Simulation summary

Q: What does PBEsol give for gallium aluminum oxide (GaAl₃O₆) (space group No. 148)?
A: The a-axis length is 4.839 angstrom, the lattice constant c is 13.89 angstrom, the crystallographic density D_x is 4.362 g/cm³, the average nearest-neighbor distance is 1.863 angstrom and the shortest interatomic distance d_min is 1.841 angstrom.

Task: estimate the PBE result for the (110) surface of Heusler TiCo2Sn (space group Fm-3m) (4.2 Å film).
Answer: density of states within about 0.2 eV of the Fermi energy 0.905 states/eV per atom and maximum atom-resolved spin moment 0.003 Bohr magnetons

Task: estimate the rev-vdW-DF2 result for a neutral Se-on-W antisite defect (next to 6 S) in Mo₂W₂S₇Se (space group No. 8) (24-atom cell, μ_i = μ_i(pure element)) (remark: doubtful: it includes the strain energy of another functional's geometry).
Answer: ΔE_f 6.39 eV

Task: estimate the RPBE result for intermetallic PbSn (space group No. 216).
Answer: density of states within about 0.4 eV of the Fermi energy 0.228 states/eV per atom

Task: estimate the PBE result for GeSnO4 (space group Cmmm).
Answer: a-axis length 6.524 angstrom, b-axis length 6.637 angstrom, lattice constant c 3.077 angstrom, crystallographic density D_x 6.365 g/cm³, average nearest-neighbor distance 1.952 angstrom and shortest interatomic distance d_min 1.914 angstrom

Task: estimate the PBE0 result for Si₃Ge₅ (space group No. 215) (remark: doubtful: it includes the strain energy of another functional's geometry).
Answer: mixing enthalpy (reference states: Ge and Si, both in space group Fd3̄m) 15.51 meV atom⁻¹

Q: What does SevenNet-l3i5 (machine-learned potential) give for indium aluminum oxide (In₃AlO₆) (space group No. 146)?
A: The atomic volume is 12.0 A^3/atom.

Task: estimate the PET-OMat-S (machine-learned potential) result for Zr4CrN5 (space group Immm).
Answer: lowest zone-center optical phonon frequency (negative if imaginary) 115.0 cm-1